Relaxed structures from a DFT study of these cases:
- a regular Si-Si bond with added F near the interface of SiO2 on relaxed Si0.5Ge0.5(001)
- a regular Si-Si bond near the interface of SiO2 on relaxed Si0.5Ge0.5(001)

They can include metastable forms and reference structures, such as a clean host or a free molecule. Learned potentials proposed many of the starting structures, and made any amorphous part.

A periodic cell (FGe47H4O72Si89, charge +1), relaxed in r2SCAN:
213
Lattice="11.1006 0 0 0 11.1006 0 0.0499 0.6202 30.3851" pbc="T T T"
O 10.476 5.538 0.087
O 10.969 0.378 0.306
Ge 1.667 7.345 0.443
O 5.375 9.196 0.391
O 3.559 10.983 0.433
Ge 6.667 1.148 0.48
F 5.536 5.738 0.552
Si 4.307 4.454 0.698
Si 0.994 1.469 0.791
Si 7.082 6.634 0.784
Si 9.946 10.29 0.798
Si 9.601 4.44 0.901
Si 5.903 8.432 1.744
Si 2.731 0.32 1.815
Ge 5.63 2.873 1.897
Si 2.728 5.743 1.896
Ge 0.129 8.594 1.917
Si 8.257 0.194 2.031
Ge 11.013 3.02 2.107
Si 8.352 5.631 2.386
Ge 4.26 7.168 3.169
Ge 4.121 1.583 3.31
Si 7.007 9.824 3.34
Si 1.552 9.911 3.296
Si 1.418 4.385 3.362
Ge 9.801 7.228 3.401
Ge 9.608 1.59 3.454
Si 6.91 4.208 3.502
Ge 0.05 0.14 4.694
Ge 5.54 0.115 4.683
Si 2.795 3.007 4.721
Ge 5.514 5.705 4.725
Si 2.884 8.534 4.667
Ge 0.045 5.739 4.78
Si 8.383 8.553 4.778
Si 8.312 2.949 4.889
Ge 1.439 1.574 6.1
Si 4.129 4.352 6.142
Ge 1.502 7.148 6.108
Ge 7.002 7.097 6.105
Si 4.169 9.878 6.115
Si 9.747 9.906 6.141
Ge 6.948 1.498 6.166
Si 9.716 4.36 6.162
Ge 0.037 2.981 7.515
Ge 5.557 2.975 7.518
Si 2.79 5.709 7.526
Si 8.344 5.702 7.527
Ge 0.059 8.54 7.517
Ge 5.592 8.533 7.497
Si 2.798 11.244 7.49
Si 8.364 11.232 7.529
Ge 4.144 1.555 8.903
Ge 9.722 1.557 8.902
Si 1.434 4.344 8.906
Si 6.991 4.329 8.908
Ge 4.17 7.116 8.891
Ge 9.714 7.116 8.899
Si 1.457 9.9 8.916
Si 6.997 9.885 8.902
Si 2.798 2.985 10.282
Si 8.367 2.968 10.281
Ge 5.57 5.696 10.283
Ge 11.108 5.677 10.292
Si 2.814 8.519 10.289
Si 8.336 8.526 10.277
Ge 0.042 11.255 10.31
Ge 5.592 11.256 10.291
Si 9.694 9.877 11.647
Ge 1.459 1.599 11.705
Ge 7.015 1.584 11.696
Si 4.155 4.339 11.669
Si 9.706 4.31 11.69
Ge 1.445 7.078 11.667
Ge 6.976 7.114 11.678
Si 4.183 9.882 11.664
Si 8.323 5.673 13.036
Ge 11.078 8.48 12.997
Si 2.855 11.265 13.034
Ge 0.038 3.005 13.121
Ge 5.607 3.048 13.064
Si 2.779 5.645 13.083
Ge 5.549 8.511 13.088
Si 8.376 11.241 13.062
Si 1.4 9.884 14.271
Ge 4.264 1.58 14.429
Ge 9.715 7.001 14.42
Si 7.034 9.846 14.423
Ge 9.71 1.576 14.479
Si 6.946 4.449 14.516
Ge 4.082 7.088 14.468
Si 1.46 4.32 14.572
Si 2.631 8.519 15.727
Si 8.328 3.035 15.81
Si 8.387 8.458 15.777
Ge 0.085 11.211 15.774
Ge 5.716 11.242 15.817
Si 2.829 2.863 15.9
Ge 0.06 5.74 15.973
Ge 5.517 5.836 15.965
Ge 3.754 10.25 16.869
Si 2.011 0.841 16.976
Si 10.194 9.402 16.955
Si 0.842 7.756 17.096
Si 7.133 1.562 17.159
Ge 9.829 4.152 17.335
Si 4.221 4.26 17.25
Si 6.957 7.308 17.279
H 10.824 3.08 17.802
O 8.362 0.909 18.063
O 7.637 6.176 18.223
O 6.385 8.439 18.335
H 3.948 9.865 18.328
Si 5.492 2.631 18.418
O 3.27 5.075 18.363
O 9.795 9.828 18.5
O 1.824 0.733 18.635
O 1.062 7.661 18.745
O 4.323 1.551 18.83
Si 8.807 5.454 19.069
Si 8.905 10.989 19.193
O 0.873 5.197 19.539
Si 2.88 1.547 19.561
O 2.212 3 19.611
Si 2.354 4.58 19.611
O 9.831 6.612 19.589
O 6.169 3.112 19.812
Si 0.329 6.696 19.822
Si 6.552 9.081 19.816
O 7.586 10.317 19.854
O 9.842 0.663 20.283
O 5.104 9.609 20.349
O 8.117 4.771 20.376
Si 6.676 4.21 20.865
O 5.562 5.382 20.924
O 7.066 7.966 20.897
O 2.976 4.984 21.039
O 3.136 1.023 21.053
O 3.877 7.409 21.098
O 0.655 7.154 21.332
Si 4.181 5.893 21.57
Si 4.303 8.894 21.572
Si 10.388 11.386 21.766
O 3.002 9.716 22.03
O 9.866 9.876 21.994
O 0.886 11.377 22.037
Si 2.485 11.242 22.227
O 6.825 3.468 22.281
Si 6.816 7.951 22.502
O 5.393 8.703 22.782
O 9.727 1.271 22.851
Si 0.506 6.903 22.917
O 6.805 6.446 23.077
O 4.179 5.784 23.186
O 10.958 5.466 23.265
O 7.98 8.678 23.311
Si 9.514 9.111 23.36
O 10.599 7.961 23.578
O 3.02 0.633 23.675
O 1.931 7.038 23.653
Si 6.493 3.029 23.793
O 5.079 2.268 23.907
O 9.63 3.496 24.129
Si 9.193 1.968 24.196
O 7.582 1.936 24.273
Si 3.18 6.305 24.348
Si 10.033 4.985 24.498
Si 7.114 5.897 24.571
O 9.582 10.057 24.633
Si 3.993 1.394 24.719
O 6.539 4.383 24.702
O 8.717 5.892 24.739
O 2.738 5.026 25.219
O 3.904 7.374 25.317
O 9.78 1.314 25.561
O 3.09 2.439 25.553
O 6.465 6.9 25.68
O 4.686 11.493 25.808
O 10.857 5.008 25.886
Si 10.138 10.871 25.866
O 0.642 10.688 26.019
Si 3.159 3.877 26.255
Si 5.128 7.542 26.356
O 5.234 9.102 26.783
O 4.613 4.172 26.92
Si 4.486 10.512 27.09
O 9.458 10.286 27.222
O 2.897 10.284 27.304
Si 1.432 10.917 27.414
O 2.154 3.872 27.5
Si 10.596 5.002 27.466
O 1.388 1.386 27.74
O 4.845 6.69 27.72
O 9.078 5.49 27.807
O 10.815 3.513 28.103
Si 5.063 5.138 28.126
O 0.549 6.053 28.128
Si 1.198 2.872 28.302
O 6.614 4.827 28.441
O 5.013 11.145 28.511
Si 10.145 9.706 28.562
O 0.612 10.156 28.59
O 10.187 8.104 28.709
Si 7.992 5.44 28.993
Si 0.162 7.053 29.34
O 4.197 4.842 29.486
H 7.427 2.332 29.644
O 7.65 6.926 29.649
O 9.324 10.307 29.818
O 1.619 2.868 29.861
Si 5.057 11.269 30.141
O 8.564 4.481 30.184
H 2.808 8.925 30.362

A periodic cell (FGe47H4O72Si89, charge -1), relaxed in r2SCAN:
213
Lattice="11.1006 0 0 0 11.1006 0 0.0499 0.6202 30.3851" pbc="T T T"
O 10.479 5.467 0.049
H 2.724 8.274 0
O 10.998 0.39 0.366
F 5.331 5.794 0.419
O 3.515 11.03 0.423
Ge 6.637 1.124 0.525
Ge 1.639 7.317 0.482
O 5.221 9.142 0.494
Si 4.322 4.551 0.642
Si 7.827 7.306 0.554
Si 9.931 10.3 0.777
Si 0.983 1.515 0.851
Si 9.515 4.513 0.954
Si 5.982 8.255 1.679
Si 2.731 0.351 1.84
Ge 5.62 2.939 1.862
Si 2.704 5.707 1.922
Ge 0.083 8.588 1.915
Si 8.232 0.147 2.048
Ge 10.942 3.056 2.131
Si 8.263 5.846 2.3
Ge 4.245 7.181 3.135
Ge 4.159 1.611 3.299
Si 6.977 9.745 3.32
Si 1.54 9.907 3.281
Si 6.944 4.29 3.42
Si 1.39 4.374 3.381
Ge 9.82 7.204 3.437
Ge 9.573 1.574 3.452
Si 2.868 8.518 4.649
Ge 0.037 0.136 4.683
Ge 5.558 0.099 4.657
Si 2.797 3.001 4.716
Ge 5.49 5.706 4.681
Si 8.289 2.986 4.843
Ge 0.055 5.74 4.819
Si 8.396 8.555 4.78
Ge 6.947 1.514 6.135
Ge 1.435 1.566 6.089
Si 4.132 4.36 6.129
Ge 6.991 7.085 6.075
Ge 1.509 7.16 6.127
Si 4.157 9.878 6.088
Si 9.741 9.909 6.147
Si 9.705 4.353 6.156
Ge 0.033 2.977 7.504
Ge 5.552 2.973 7.502
Si 2.796 5.712 7.527
Si 8.328 5.699 7.517
Ge 0.049 8.541 7.523
Ge 5.589 8.532 7.471
Si 2.793 11.235 7.48
Si 8.359 11.247 7.516
Ge 4.138 1.554 8.89
Ge 9.721 1.556 8.898
Si 1.432 4.342 8.897
Si 6.985 4.322 8.901
Ge 4.178 7.12 8.886
Ge 9.699 7.114 8.891
Si 1.455 9.895 8.915
Si 6.991 9.887 8.882
Si 2.795 2.982 10.275
Si 8.365 2.966 10.277
Ge 5.569 5.693 10.28
Ge 11.101 5.676 10.282
Si 2.816 8.515 10.287
Si 8.326 8.527 10.267
Ge 0.038 11.251 10.307
Ge 5.585 11.253 10.28
Si 9.689 9.873 11.641
Ge 1.457 1.595 11.699
Ge 7.012 1.577 11.688
Si 4.152 4.337 11.665
Si 9.704 4.309 11.686
Ge 1.442 7.072 11.661
Ge 6.975 7.113 11.674
Si 4.183 9.881 11.661
Si 8.323 5.672 13.033
Ge 11.075 8.477 12.992
Si 2.851 11.26 13.032
Ge 0.037 3.002 13.117
Ge 5.604 3.044 13.058
Si 2.776 5.64 13.082
Ge 5.546 8.507 13.085
Si 8.373 11.235 13.06
Si 1.398 9.878 14.272
Ge 4.262 1.576 14.426
Ge 9.715 6.998 14.419
Si 7.031 9.839 14.422
Ge 9.711 1.57 14.475
Si 6.946 4.445 14.511
Ge 4.081 7.084 14.467
Si 1.457 4.314 14.572
Si 2.629 8.512 15.73
Si 8.324 3.027 15.805
Si 8.386 8.453 15.779
Ge 0.087 11.208 15.78
Ge 5.714 11.235 15.817
Si 2.826 2.856 15.902
Ge 0.058 5.734 15.973
Ge 5.521 5.834 15.966
Ge 3.752 10.243 16.873
Si 2.013 0.836 16.987
Si 10.196 9.393 16.954
Si 0.842 7.747 17.1
Si 7.135 1.553 17.155
Si 4.227 4.25 17.242
Ge 9.822 4.147 17.331
Si 6.96 7.306 17.288
H 10.813 3.075 17.81
O 8.367 0.903 18.064
O 7.638 6.179 18.241
H 3.945 9.856 18.334
Si 5.498 2.625 18.412
O 3.287 5.069 18.366
O 6.394 8.439 18.352
O 9.794 9.815 18.503
O 1.834 0.732 18.653
O 4.338 1.54 18.845
O 1.062 7.65 18.754
Si 8.809 5.443 19.073
Si 8.917 10.985 19.191
O 0.883 5.178 19.524
Si 2.896 1.54 19.576
O 2.238 2.997 19.632
Si 2.37 4.577 19.611
O 9.839 6.593 19.602
O 6.17 3.122 19.804
Si 0.338 6.674 19.824
Si 6.563 9.086 19.829
O 7.598 10.322 19.866
O 9.868 0.663 20.267
O 8.12 4.763 20.385
O 5.116 9.618 20.362
Si 6.675 4.208 20.869
O 5.568 5.387 20.93
O 7.074 7.977 20.918
O 2.98 5.001 21.037
O 3.149 1.022 21.071
O 3.897 7.418 21.113
O 0.677 7.104 21.337
Si 4.189 5.899 21.582
Si 4.315 8.904 21.588
Si 10.403 11.38 21.755
O 9.903 9.855 21.946
O 3.005 9.717 22.034
O 0.899 11.392 22.058
O 6.805 3.456 22.279
Si 2.499 11.246 22.253
Si 6.83 7.973 22.526
O 9.706 1.258 22.821
O 5.406 8.726 22.797
Si 0.523 6.869 22.926
O 6.817 6.47 23.099
O 4.183 5.777 23.192
O 10.994 5.434 23.305
O 7.997 8.724 23.312
Si 9.547 9.111 23.328
O 10.585 7.922 23.541
O 3.053 0.617 23.696
O 1.945 7.041 23.657
Si 6.489 3.028 23.801
O 5.071 2.28 23.928
O 9.592 3.495 24.071
Si 9.182 1.962 24.173
O 7.571 1.918 24.255
Si 3.186 6.295 24.365
Si 10.034 4.957 24.519
Si 7.128 5.903 24.593
O 9.701 10.089 24.56
O 6.56 4.386 24.696
O 8.734 5.896 24.731
Si 4.007 1.391 24.761
O 2.721 5.011 25.21
O 3.922 7.365 25.316
O 9.782 1.321 25.532
O 3.075 2.431 25.562
O 6.474 6.897 25.697
Si 10.201 10.888 25.832
O 4.732 11.511 25.844
O 10.82 4.919 25.914
O 0.707 10.779 25.985
Si 3.144 3.874 26.271
Si 5.13 7.526 26.387
O 5.252 9.094 26.777
O 4.604 4.175 26.898
O 9.518 10.236 27.14
Si 4.524 10.507 27.126
O 2.928 10.29 27.264
Si 1.479 10.945 27.407
O 2.135 3.88 27.504
Si 10.55 4.968 27.507
O 4.808 6.666 27.719
O 1.44 1.398 27.788
O 9.025 5.406 27.82
O 10.817 3.487 28.143
O 0.494 6.069 28.095
Si 5.029 5.112 28.157
Si 1.211 2.882 28.355
O 6.578 4.804 28.449
Si 10.184 9.727 28.53
O 0.661 10.13 28.531
O 5.022 11.096 28.563
O 10.188 8.133 28.732
Si 7.933 5.463 29.032
Si 0.144 7.044 29.352
O 4.115 4.755 29.455
O 7.643 6.964 29.547
H 7.399 2.256 29.663
O 9.393 10.495 29.69
O 1.621 2.897 29.907
O 8.492 4.513 30.241
Si 5.028 11.214 30.216

A periodic cell (FGe47H4O72Si89, charge +1), relaxed in r2SCAN:
213
Lattice="11.1006 0 0 0 11.1006 0 0.0499 0.6202 30.3851" pbc="T T T"
O 10.349 5.531 0.057
O 11.056 0.434 0.339
Ge 1.609 7.303 0.41
O 5.295 9.12 0.392
O 3.544 10.969 0.44
Ge 6.657 1.095 0.465
F 8.439 8.048 0.514
Si 9.978 10.352 0.704
Si 4.125 4.321 0.753
Si 7.386 6.865 0.791
Si 1.056 1.525 0.856
Si 9.568 4.415 0.944
Si 5.766 8.28 1.731
Si 2.758 0.318 1.842
Ge 5.665 2.89 1.853
Si 2.647 5.717 1.904
Ge 0.109 8.614 1.868
Si 8.251 0.136 1.998
Ge 10.998 3.021 2.153
Si 8.367 5.636 2.434
Ge 4.182 7.124 3.188
Ge 4.149 1.589 3.316
Si 6.971 9.736 3.279
Si 1.532 9.905 3.279
Ge 9.567 1.554 3.443
Si 1.389 4.361 3.422
Ge 9.84 7.225 3.413
Si 6.901 4.232 3.508
Ge 0.029 0.127 4.687
Si 2.801 2.988 4.737
Ge 5.478 5.693 4.732
Si 2.831 8.519 4.672
Ge 5.574 11.185 4.658
Ge 0.047 5.749 4.823
Si 8.376 8.536 4.757
Si 8.287 2.932 4.878
Ge 1.425 1.552 6.098
Ge 6.993 7.088 6.094
Si 4.159 9.868 6.087
Si 9.728 9.892 6.134
Ge 6.942 1.478 6.167
Si 4.118 4.338 6.162
Si 9.697 4.346 6.158
Ge 1.496 7.146 6.15
Ge 0.026 2.972 7.509
Ge 5.55 2.954 7.522
Si 2.788 5.701 7.547
Si 8.325 5.687 7.524
Ge 0.037 8.536 7.529
Ge 5.581 8.528 7.484
Si 2.789 11.225 7.482
Si 8.359 11.221 7.531
Ge 4.13 1.538 8.902
Ge 9.716 1.546 8.903
Si 1.421 4.333 8.909
Si 6.982 4.315 8.91
Ge 4.171 7.113 8.896
Ge 9.696 7.103 8.899
Si 1.447 9.891 8.918
Si 6.986 9.876 8.897
Si 2.785 2.972 10.28
Si 8.362 2.958 10.28
Ge 5.568 5.689 10.286
Ge 11.096 5.669 10.293
Si 2.807 8.511 10.291
Si 8.322 8.516 10.276
Ge 0.038 11.249 10.313
Ge 5.581 11.246 10.291
Si 9.686 9.869 11.643
Ge 1.452 1.59 11.71
Ge 7.007 1.576 11.694
Si 4.145 4.331 11.665
Si 9.699 4.3 11.69
Ge 1.436 7.07 11.668
Ge 6.97 7.109 11.682
Si 4.174 9.873 11.666
Si 8.321 5.668 13.032
Ge 11.069 8.475 12.997
Si 2.848 11.256 13.036
Ge 0.031 2.998 13.123
Ge 5.599 3.043 13.06
Si 2.772 5.637 13.083
Ge 5.54 8.504 13.09
Si 8.371 11.235 13.059
Si 1.393 9.876 14.275
Ge 4.256 1.574 14.427
Ge 9.71 6.993 14.421
Si 7.027 9.843 14.42
Ge 9.705 1.568 14.48
Si 6.943 4.449 14.508
Ge 4.078 7.079 14.471
Si 1.452 4.314 14.573
Si 2.626 8.51 15.73
Si 8.322 3.037 15.8
Si 8.381 8.455 15.771
Ge 0.081 11.206 15.781
Ge 5.711 11.24 15.815
Si 2.822 2.857 15.897
Ge 0.055 5.735 15.976
Ge 5.525 5.834 15.966
Ge 3.75 10.243 16.868
Si 2.01 0.836 16.982
Si 10.19 9.389 16.953
Si 7.136 1.562 17.149
Si 0.841 7.747 17.106
Si 4.229 4.249 17.235
Ge 9.819 4.149 17.333
Si 6.955 7.321 17.288
H 10.807 3.072 17.799
O 8.384 0.905 18.023
O 7.648 6.201 18.235
O 6.38 8.456 18.34
H 3.945 9.856 18.326
Si 5.494 2.623 18.413
O 3.301 5.083 18.351
O 9.772 9.804 18.494
O 1.834 0.735 18.643
O 4.345 1.522 18.828
O 1.062 7.649 18.756
Si 8.807 5.454 19.074
Si 8.908 10.993 19.169
O 0.89 5.167 19.49
Si 2.903 1.539 19.562
O 2.264 3.003 19.602
Si 2.383 4.583 19.594
O 9.848 6.586 19.614
O 6.134 3.147 19.807
Si 0.349 6.657 19.822
Si 6.546 9.117 19.815
O 7.569 10.364 19.835
O 9.866 0.67 20.237
O 8.106 4.77 20.374
O 5.097 9.635 20.357
Si 6.653 4.242 20.858
O 5.564 5.436 20.917
O 7.082 8.022 20.904
O 2.982 5.011 21.023
O 3.144 1.031 21.061
O 3.867 7.444 21.118
O 0.713 7.045 21.342
Si 4.177 5.926 21.57
Si 4.301 8.927 21.589
Si 10.39 11.376 21.724
O 9.932 9.833 21.892
O 2.997 9.745 22.055
O 0.879 11.431 22.054
Si 2.48 11.274 22.246
O 6.771 3.505 22.278
Si 6.84 8.019 22.51
O 9.628 1.214 22.787
O 5.4 8.738 22.792
Si 0.537 6.841 22.93
O 6.863 6.505 23.066
O 4.175 5.799 23.187
O 7.992 8.796 23.305
Si 9.563 9.101 23.276
O 11.079 5.392 23.372
O 10.522 7.848 23.474
O 3.02 0.67 23.69
O 1.942 7.084 23.688
Si 6.453 3.082 23.795
O 5.018 2.369 23.945
O 9.58 3.477 24.006
Si 9.127 1.955 24.122
O 7.518 1.953 24.242
Si 3.188 6.315 24.363
Si 10.042 4.912 24.513
O 9.838 10.061 24.505
Si 7.164 5.935 24.553
Si 3.974 1.437 24.748
O 6.547 4.439 24.698
O 8.766 5.882 24.722
O 2.708 5.033 25.217
O 3.946 7.346 25.345
O 9.721 1.314 25.487
O 3.042 2.438 25.61
O 6.54 6.966 25.646
Si 10.22 10.909 25.777
O 4.723 11.543 25.81
O 10.748 4.8 25.959
O 0.724 10.896 25.99
Si 3.097 3.896 26.281
Si 5.197 7.561 26.344
O 5.272 9.127 26.752
O 4.538 4.197 26.964
O 9.529 10.226 27.074
Si 4.527 10.535 27.075
O 2.938 10.311 27.26
Si 1.49 10.968 27.41
O 2.087 3.911 27.522
Si 10.501 4.918 27.538
O 4.986 6.697 27.71
O 1.463 1.393 27.91
O 8.981 5.382 27.904
Si 5.078 5.146 28.141
O 0.418 6.061 28.1
O 10.802 3.476 28.253
Si 1.216 2.895 28.402
O 6.562 4.607 28.465
Si 10.176 9.745 28.471
O 0.669 10.081 28.485
O 5.03 11.127 28.522
O 10.107 8.156 28.739
Si 7.886 5.275 29.09
Si 0.053 7.052 29.327
O 4.203 5.04 29.535
H 7.402 2.233 29.602
O 9.434 10.588 29.619
O 7.356 6.687 29.74
O 1.702 2.967 29.948
Si 5.037 11.213 30.156
O 8.525 4.364 30.285
H 2.789 8.821 30.304

A periodic cell (FGe47H4O72Si89, charge -1), relaxed in r2SCAN:
213
Lattice="11.1006 0 0 0 11.1006 0 0.0499 0.6202 30.3851" pbc="T T T"
H 2.644 8.47 0.015
O 10.373 5.637 0.091
O 10.888 0.331 0.402
F 1.926 4.461 0.446
O 5.358 9.158 0.419
Ge 1.671 7.401 0.502
O 3.529 10.946 0.488
Ge 6.626 1.142 0.557
Si 4.762 4.781 0.683
Si 6.645 6.302 0.738
Si 0.938 1.429 0.791
Si 9.548 4.477 0.88
Si 9.876 10.235 0.871
Si 2.679 5.498 1.566
Si 5.79 8.259 1.74
Si 2.687 0.313 1.85
Ge 5.631 2.93 1.941
Ge 0.083 8.559 1.975
Si 8.185 0.132 2.09
Ge 10.988 3.042 2.084
Si 8.204 5.627 2.327
Ge 4.085 7.049 3.115
Ge 4.106 1.596 3.304
Si 1.442 4.383 3.332
Si 6.927 9.707 3.317
Si 1.521 9.888 3.335
Ge 9.584 1.578 3.428
Ge 9.716 7.157 3.38
Si 6.933 4.165 3.57
Ge 0.017 0.134 4.695
Si 2.768 2.994 4.727
Ge 0.023 5.704 4.746
Ge 5.47 5.695 4.692
Si 2.875 8.491 4.671
Ge 5.502 11.167 4.655
Si 8.344 8.512 4.778
Si 8.326 2.908 4.928
Ge 1.42 1.555 6.105
Si 4.117 4.338 6.137
Ge 1.462 7.127 6.094
Ge 6.965 7.053 6.1
Si 4.134 9.857 6.119
Si 9.713 9.882 6.13
Ge 6.921 1.447 6.152
Si 9.723 4.336 6.173
Ge 5.539 2.945 7.504
Ge 0.033 2.962 7.53
Si 2.76 5.688 7.514
Si 8.325 5.676 7.524
Ge 0.031 8.518 7.509
Ge 5.572 8.511 7.489
Si 2.776 11.225 7.497
Si 8.334 11.199 7.53
Ge 4.125 1.539 8.903
Ge 9.699 1.535 8.896
Si 1.424 4.327 8.917
Si 6.974 4.298 8.901
Ge 4.143 7.099 8.88
Ge 9.689 7.098 8.896
Si 1.432 9.876 8.915
Si 6.972 9.855 8.907
Si 8.35 2.947 10.282
Si 2.788 2.97 10.29
Ge 5.548 5.674 10.27
Ge 11.089 5.663 10.291
Si 2.795 8.5 10.289
Si 8.316 8.504 10.283
Ge 0.02 11.235 10.308
Ge 5.57 11.237 10.291
Si 9.675 9.861 11.65
Ge 1.442 1.58 11.703
Ge 6.997 1.564 11.697
Si 4.142 4.326 11.675
Si 9.689 4.294 11.691
Ge 1.428 7.06 11.669
Ge 6.954 7.09 11.675
Si 4.164 9.866 11.666
Si 8.305 5.657 13.039
Ge 11.066 8.469 12.996
Si 2.838 11.251 13.039
Ge 0.026 2.991 13.121
Ge 5.595 3.034 13.067
Si 2.764 5.632 13.088
Ge 5.534 8.495 13.087
Si 8.36 11.227 13.066
Si 1.384 9.872 14.277
Ge 4.25 1.57 14.436
Ge 9.702 6.991 14.417
Si 7.017 9.832 14.424
Ge 9.698 1.564 14.481
Si 6.931 4.434 14.523
Ge 4.067 7.078 14.472
Si 1.447 4.306 14.577
Si 2.619 8.51 15.734
Si 8.316 3.021 15.816
Si 8.381 8.451 15.775
Ge 0.076 11.206 15.783
Ge 5.705 11.228 15.825
Si 2.819 2.857 15.913
Ge 0.047 5.731 15.973
Ge 5.503 5.83 15.972
Ge 3.739 10.242 16.878
Si 2.001 0.836 16.99
Si 10.186 9.395 16.962
Si 0.83 7.745 17.098
Si 7.126 1.548 17.165
Ge 9.81 4.153 17.338
Si 4.211 4.257 17.265
Si 6.948 7.308 17.27
H 10.8 3.085 17.828
O 8.352 0.908 18.089
O 7.625 6.193 18.239
O 6.377 8.458 18.312
H 3.926 9.86 18.34
Si 5.492 2.63 18.421
O 3.262 5.059 18.395
O 9.794 9.827 18.512
O 1.82 0.733 18.654
O 1.056 7.651 18.749
O 4.315 1.559 18.836
Si 8.796 5.46 19.072
Si 8.909 10.987 19.21
Si 2.879 1.543 19.577
Si 2.342 4.573 19.642
O 0.863 5.195 19.568
O 9.824 6.612 19.601
O 2.2 2.992 19.655
O 6.184 3.094 19.815
Si 0.322 6.699 19.834
Si 6.552 9.074 19.801
O 7.592 10.305 19.873
O 9.849 0.664 20.297
O 5.108 9.598 20.348
O 8.106 4.777 20.38
Si 6.674 4.197 20.873
O 5.536 5.345 20.924
O 7.059 7.93 20.851
O 3.163 1.01 21.061
O 2.953 4.984 21.072
O 3.881 7.396 21.104
O 0.646 7.185 21.335
Si 4.173 5.881 21.592
Si 4.319 8.879 21.577
Si 10.414 11.407 21.783
O 3.028 9.71 22.048
O 9.879 9.908 22.026
O 0.916 11.376 22.036
Si 2.514 11.24 22.246
O 6.843 3.452 22.283
Si 6.837 7.904 22.46
O 5.426 8.67 22.765
O 9.785 1.319 22.859
Si 0.526 6.937 22.927
O 6.84 6.395 23.02
O 4.188 5.779 23.205
O 8.015 8.619 23.248
O 10.971 5.504 23.264
Si 9.518 9.119 23.377
O 1.964 7.062 23.631
O 10.648 8.013 23.605
O 3.054 0.634 23.686
Si 6.531 3.03 23.809
O 5.14 2.229 23.916
Si 9.267 1.992 24.23
O 9.745 3.507 24.211
O 7.655 1.978 24.289
Si 3.196 6.334 24.369
Si 10.089 5.025 24.535
Si 7.139 5.906 24.544
Si 4.012 1.417 24.741
O 6.553 4.398 24.693
O 8.739 5.892 24.72
O 9.468 10.053 24.658
O 2.732 5.089 25.266
O 3.931 7.425 25.294
O 3.1 2.517 25.475
O 9.839 1.288 25.567
O 6.496 6.979 25.577
O 10.93 5.143 25.897
Si 10.106 10.828 25.887
O 4.668 11.54 25.865
O 0.599 10.537 25.991
Si 3.176 3.911 26.271
Si 5.171 7.58 26.327
O 5.238 9.137 26.77
O 4.643 4.174 26.886
Si 4.467 10.527 27.133
O 2.871 10.282 27.282
O 9.416 10.314 27.255
Si 1.399 10.909 27.362
O 1.325 1.408 27.478
O 2.2 3.849 27.529
Si 10.67 5.082 27.491
O 4.956 6.675 27.647
O 9.169 5.602 27.808
O 10.838 3.55 28.034
O 6.792 4.745 28.133
Si 5.224 5.121 28.063
Si 1.182 2.825 28.231
O 0.625 6.084 28.199
Si 10.133 9.735 28.593
O 0.578 10.269 28.599
O 4.969 11.13 28.563
O 10.233 8.137 28.652
Si 8.02 5.423 28.929
Si 0.178 7.105 29.389
O 4.56 4.88 29.504
O 7.458 6.801 29.619
H 7.408 2.284 29.712
O 1.569 2.605 29.763
O 9.295 10.276 29.855
O 8.605 4.449 30.105
Si 5.035 11.239 30.212
